Simulation summary

formula & case & theory & remark & result \\
\hline
surface reaction Si2H6* → SiH3SiH2* + H* over Rh(111) at a Me-amd coverage of 2.5 per nm² & 1.57 nm² cell, Me-amd: N,N'-dimethylacetamidinate & optB88-vdW//rev-vdW-DF2 & the same calculation in rev-vdW-DF2 missed its lab check on clean surfaces' barriers; the saddle has no imaginary mode on a rigid slab; the saddle is mainly another motion than the bond's breaking; further bonds break past the saddle & transition-state energy referenced to the vapour-phase reactant -0.18 eV \\
reaction Mo(CH2CHCH2)Cp(CO)2* → Mo(CH2CHCH2)Cp(CO)* + CO* on Mo(321) precovered with 10.8 H per nm² & 1.67 nm² cell & RPBE//rev-vdW-DF2 & the saddle has no imaginary mode on a rigid slab; the top lies below the separated reactants or products & transition-state energy referenced to the vapour-phase reactant 0.71 eV; change in apparent activation energy relative to the clean surface, both measured from the gas phase 2.69 eV \\
N2H4(a) → NH2NH(a) + H(a) on Ru(0001) precovered with 1.3 2,3-dimethylbutadiene/nm² & 1.59 nm² cell, dmbd: 2,3-dimethylbutadiene & r²SCAN+rVV10//rev-vdW-DF2 & the same calculation in rev-vdW-DF2 missed its lab check on clean surfaces' barriers; any barrier to entering the layer is left out & transition-state energy referenced to the vapour-phase reactant -0.69 eV \\
the reaction H2O2* → OOH* + H* on Ir(111) precovered with 2.9 CH2CHCH2 per nm² & 1.03 nm² cell & RPBE//rev-vdW-DF2 & any barrier to entering the layer is left out & transition-state energy referenced to the vapour-phase reactant 1.07 eV \\
reaction NiCp(NO)* → Ni(cyclo[CCHCHCHCH])(NO)* + H* on Al/Ni-terminated NiAl(110) precovered with 4.3 C2H5 per nm² & 0.94 nm² cell & RPBE//rev-vdW-DF2 & the barrier may be too high, as the path starts above the reactants' lowest state; the layer rearranges into a higher form than its reference, and a lower one may exist & transition-state energy referenced to the vapour-phase reactant 3.13 eV; change in apparent activation energy relative to the clean surface, both measured from the gas phase 1.83 eV \\
elementary step SiCl2* → SiCl* + Cl* on the Si-terminated (110) surface of Mo3Si at a preadsorbed Si coverage of 14.8 nm⁻² & 1.35 nm² cell & optB88-vdW//rev-vdW-DF2 & the same calculation in rev-vdW-DF2 missed its lab check on clean surfaces' barriers; the layer has a lower arrangement that the search missed & transition-state energy referenced to the vapour-phase reactant -1.33 eV; change in apparent activation energy relative to the clean surface, both measured from the gas phase 0.56 eV \\
the reaction SiH2I2* → SiH2I* + I* on Si-terminated tetragonal MoSi2(112) precovered with 14.5 F per nm² & 1.24 nm² cell & optB88-vdW//rev-vdW-DF2 & the same calculation in rev-vdW-DF2 missed its lab check on clean surfaces' barriers; the layer has a lower arrangement that the search missed; the surface itself rearranges; the layer rearranges into a higher form than its reference, and a lower one may exist; may include a further rebuilding of the surface; only an estimate, as no saddle converged & transition-state energy referenced to the vapour-phase reactant 4.02 eV; change in apparent activation energy relative to the clean surface, both measured from the gas phase 4.50 eV \\
reaction Pt(CH3)3(Cp)* → Pt(CH3)3* + (Cp)* on Si-terminated PtSi(011) (axes b < a < c) precovered with 3.8 N(CH3)2 per nm² & 1.58 nm² cell & RPBE//rev-vdW-DF2 & DFT didn't follow the whole path & transition-state energy referenced to the vapour-phase reactant 2.74 eV \\
AlI3* → AlI2* + I* on Al/Sc-terminated Al3Sc(111) with 2.5 Me-amd per nm² & 2.03 nm² cell, Me-amd: N,N'-dimethylacetamidinate & r²SCAN+rVV10//rev-vdW-DF2 & the same calculation in rev-vdW-DF2 missed its lab check on clean surfaces' barriers & transition-state energy referenced to the vapour-phase reactant -2.00 eV \\
reaction TiCpCl3* → TiCpCl2* + Cl* on Al-terminated Al3Ti(110) precovered with 7.1 CH3 per nm² & 1.4 nm² cell & r²SCAN+rVV10//rev-vdW-DF2 & the same calculation in rev-vdW-DF2 missed its lab check on clean surfaces' barriers; the layer has a lower arrangement that the search missed; the saddle has no imaginary mode on a rigid slab; the program warned about an electronic state; the search may have missed a lower arrangement of the layer; the layer is metastable & transition-state energy referenced to the vapour-phase reactant 0.26 eV \\
SiHCl3* dissociation into SiHCl2* and Cl* on the Si-terminated (112) surface of tetragonal WSi2 with 14.5 preadsorbed F atoms per nm² & 1.24 nm² cell & rev-vdW-DF2 & this method missed its lab check on clean surfaces' barriers; the layer has a lower arrangement that the search missed; the surface itself rearranges; counts from the reactant's rearranged layer; the top may be too high, as its layer is in a higher form than the reactant's; may include a further rebuilding of the surface; only an estimate, as no saddle converged & transition-state energy referenced to the vapour-phase reactant 1.91 eV \\
the reaction Al(CH3)2Cl* → Al(CH3)Cl* + CH3* on Al-terminated γ-TiAl(110) precovered with 17.5 F per nm² & 1.37 nm² cell & r²SCAN+rVV10//rev-vdW-DF2 & the same calculation in rev-vdW-DF2 missed its lab check on clean surfaces' barriers; the layer has a lower arrangement that the search missed; the barrier may be too high, as the path starts above the reactants' lowest state; the surface itself rearranges; the search may have missed a lower arrangement of the layer; may include a further rebuilding of the surface; any barrier to entering the layer is left out; DFT didn't follow the whole path; the slab's lower magnetic state isn't used & transition-state energy referenced to the vapour-phase reactant -0.26 eV \\
reaction CoH(PF3)4* → CoH(PF3)3* + PF3* on Co/Si-terminated CoSi(100) precovered with 2.6 N(CH3)2 per nm² & 1.56 nm² cell & RPBE//rev-vdW-DF2 & only an estimate, as no saddle converged & transition-state energy referenced to the vapour-phase reactant 3.02 eV \\
the reaction H2* → 2 H* on Ru/Si-terminated CsCl-type RuSi(110) precovered with 8.2 Cl per nm² & 0.97 nm² cell & r²SCAN+rVV10//rev-vdW-DF2 & the same calculation in rev-vdW-DF2 missed its lab check on clean surfaces' barriers; the layer has a lower arrangement that the search missed; the surface itself rearranges; the search may have missed a lower arrangement of the layer & transition-state energy referenced to the vapour-phase reactant 0.52 eV; change in apparent activation energy relative to the clean surface, both measured from the gas phase 0.91 eV \\
reaction Al(CH3)3* → Al(CH3)2* + CH3* on Al-terminated θ-CuAl2(001) precovered with 3.8 (Cp) per nm² & 1.83 nm² cell & rev-vdW-DF2 & this method missed its lab check on clean surfaces' barriers; the barrier may be far too high, as the path may not begin at the reactant's lowest pose; the surface itself rearranges; the layer rearranges into a higher form than its reference, and a lower one may exist; the search may have missed a lower arrangement of the layer & transition-state energy referenced to the vapour-phase reactant 0.77 eV \\
the reaction Si3H8* → SiH3SiHSiH3* + H* on Si-terminated MnP-type RhSi(011) (axes b < a < c) precovered with 4.4 CH2CHCH2 per nm² & 1.58 nm² cell & RPBE//rev-vdW-DF2 & the saddle has no imaginary mode on a rigid slab; the barrier may be too low, as DFT didn't follow the whole path & transition-state energy referenced to the vapour-phase reactant 2.71 eV \\
SiH3N(CH3)2* dissociation to N(CH3)2* and SiH3* on the Si-terminated NbSi2(10-12) surface at a precoverage of 16.9 Nb nm⁻² & 1.53 nm² cell & RPBE//rev-vdW-DF2 & the surface itself rearranges; counts from the reactant's rearranged layer; the layer is metastable; only an estimate, as no saddle converged & transition-state energy referenced to the vapour-phase reactant -1.66 eV \\